Mg2Zn2S3Se (No. 156), +1.6% equibiaxial strain in (10-10) by BLYP+D3 => hole mass (harmonic mean over directions) 0.607 m_e, energy relative to the unstrained cell 3.879 meV/atom, mean in-plane stress, positive in tension 1.763 GPa
S (No. 221) by PBE+D3(BJ) => bulk modulus 93 GPa; vs experiment: S (orthorhombic, Fddd): bulk modulus = 7.61 GPa
ruthenium cobalt palladium silicide (RuCo2PdSi8) (No. 123) by LDA => density of states within about 0.4 eV of the Fermi level 0.297 states/eV per atom
SnGe3Se2Te2 (No. 6), -0.5% equibiaxial strain in (001) by rev-vdW-DF2 => volume 27 Å³/atom
Pt-Cd compound Pt3Cd (No. 221) by MACE-MPA-0 (machine-learned potential) => shear modulus (Hill average) 58.03 GPa, Young's modulus (Hill average) 156.4 GPa, elastic constant C11 220.6 GPa, elastic constant C12 145.7 GPa, elastic constant C44 77.83 GPa, Poisson's ratio (Hill average) 0.347
calcium silver arsenide (CaAgAs) (No. 189), -1.6% equibiaxial strain in (0001) by PBE => energy relative to the unstrained cell 4.225 meV/atom, mean in-plane stress, positive in tension -1.945 GPa
Co-Ag-Cu compound Co2Ag3Cu (No. 10), under +0.75% shear between [100] and [010] by EAM (force field) => energy relative to the unstrained cell 0.140 meV/atom, shear stress 0.410 GPa
ordered Hf0.5Ti0.5N (No. 123) by RPBE => density of states within about 0.2 eV of the Fermi level 0.438 states/eV per atom, mean Fermi velocity 6.940 10⁵ m/s